Simulation summary

[r²SCAN with HSE06 band edges] Ca2Al2Sn2O9 in Pbcn, H interstitial (H_i), at the allowed chemical potentials that minimize its formation energy (remark: further charges may be stable): formation energy with Fermi level in mid gap = 0.18 eV
[r²SCAN with HSE06 band edges] ZnAu2F8 in P21/c, S on F's site, site 4e at 0.44 0.7 0.28, in the growth that favours it most: formation energy with Fermi level in mid gap = 5.10 eV
[HSE06] C6H3Li2N3O7 in P2_1, (101) surface, top layer O, then Li and OH, from the bulk band edges: electron affinity = 3.6 eV
[r2SCAN] Ba2Cu2O3 in C2/m, neutral vacant Ba site (VBa), Ba-rich: formation energy = 6.7 eV
[r²SCAN+rVV10] osmium(IV) bromide (OsBr4) in Pbca, (001) surface, top layer 2 Br, then Os: tensile surface stress averaged over directions = 0.0 N/m
[HSE06] magnesium ditantalate (MgTa2O6) in Pbcn, Ta on the Mg site (TaMg): transition level above valence band (-2/-3) = 5.27 eV, transition level below conduction band (-2/-3) = 0.49 eV
[r²SCAN with HSE06 band edges] Cu2CdSiTeSe3 in Cm, Li substituting for Cd (LiCd): transition level above valence band (0/-1) = 0.06 eV, transition level below conduction band (0/-1) = 1.32 eV
[r²SCAN with HSE06 band edges] Ag2HfF6 in P-62m, Ag self-interstitial (Ag_i), at the allowed chemical potentials that minimize its formation energy: formation energy with Fermi level at valence band top (charge +2) = 0.12 eV, formation energy with Fermi level at valence band top (charge +1) = -0.20 eV, formation energy with Fermi level at valence band top (charge 0) = 3.47 eV, formation energy with Fermi level at valence band top (charge -1) = 6.76 eV